Simulation summary

* TiPdCoGa (F-43m): HSE06 hybrid DFT enthalpy of formation -0.75 eV/atom
* GaNi5As (P4/mmm, tetragonal): SevenNet-l3i5 (machine-learned potential) enthalpy of formation -0.28 eV/atom